First-principles data

Within HSE06 on r²SCAN+rVV10 geometries, a free-standing (001) film of 6 cation layers cut from polar orthorhombic (Pca21) HfO2 (polar axis c, with 1 H2O taken up on each face and 1 × (H⁺ taken off on the positive face and H⁺ added on the negative face) per 26 Å² cell) (remark: not checked against measurements) is found to have an E_surf (mean of both faces, relative to the crystal and free H2O at 0 K) of 0.73 J/m², an energy with respect to the bulk monoclinic (P21/c) phase and isolated H2O at 0 K of 270.8 meV per cation and a total energy of the corresponding bulk phase relative to the bulk m-phase (P21/c) of 72.4 meV per cation.

Within PBEsol on r²SCAN+rVV10 geometries, a freestanding (-101)-oriented monoclinic Hf0.5Zr0.5O2 (P21/c) thin film with a thickness of 12 cation layers (plane-by-plane Hf/Zr ordering, uncovered surfaces) (remark: not checked against measurements) is found to have an E_surf (mean of both faces) of 1.42 J/m², an E_rel (reference: bulk monoclinic P21/c) of 258.1 meV per cation and a magnitude of the vacuum-level offset between the two faces of 0.01 eV.

a free-standing (001) film of 6 cation layers cut from polar orthorhombic (Pca21) ZrO2 (polar axis c, with 2 H2O taken up on each face and 1 × (H⁺ taken off on the positive face and H⁺ added on the negative face) per 27 Å² cell) was studied in LDA on r²SCAN+rVV10 geometries (remark: not checked against measurements), where its E_surf (mean of both faces, relative to the crystal and free H2O at 0 K) equals -0.61 J/m², its energy with respect to the bulk monoclinic (P21/c) phase and isolated H2O at 0 K equals -128.5 meV per cation and its total energy of the corresponding bulk phase relative to the bulk m-phase (P21/c) equals 40.1 meV per cation.